Calculated properties

Ti6Al2C (Fm-3m) was studied in r2SCAN meta-GGA, where its per-axis rms displacement of Ti atoms from equilibrium at 0 K equals 0.046 Å, its per-axis rms displacement of Al atoms from equilibrium at 0 K equals 0.052 Å and its per-axis rms displacement of C atoms from equilibrium at 0 K equals 0.057 Å.
Within r2SCAN meta-GGA, tetragonal Bi₂PrO₄I (P4/mmm) is found to have a per-axis rms displacement of Pr atoms from equilibrium at 0 K of 0.033 Å, a per-axis rms displacement of Bi atoms from equilibrium at 0 K of 0.031 Å, a per-axis rms displacement of O atoms from equilibrium at 0 K of 0.057 Å and a per-axis rms displacement of I atoms from equilibrium at 0 K of 0.045 Å.